At the transition-state theory on ωB97M-V//r²SCAN+rVV10 level, bis(acetylacetonato)dicarbonylruthenium adsorbed on a full inhibitor layer of (dimethylamino)trimethylsilane (bound by SiMe3(NMe2) + H* → SiC3H9* + C2H7N; 0.7 per nm²) on SiOCH, modeled as methylated amorphous SiO2 with 2.8 Si-CH3 and 1.4 OH per nm² (1.45 nm² supercell, gas pressure 10 Pa) (remark: not checked against measurements; one patch of a glass that a learned potential made; the slab may have a lower form; with estimated vibrations) shows a log10(θ) at adsorption-desorption equilibrium for the intact molecule, 250 °C, reactions ignored of -5.6.
At the transition-state theory on r²SCAN+rVV10 level, HfCl4 adsorbed on a full inhibitor layer of butylphosphonic acid (bound by BuPO3H2 → PC4H10O3* + ½ H2; 5.4 per nm²) on bare W(110) slab (1.48 nm² supercell, gas pressure 10 Pa) (remark: not checked against measurements; the reference layer relaxed to a lower form; with estimated vibrations) shows a log10(θ) at adsorption-desorption equilibrium for the intact molecule, 250 °C, reactions ignored of -9.1.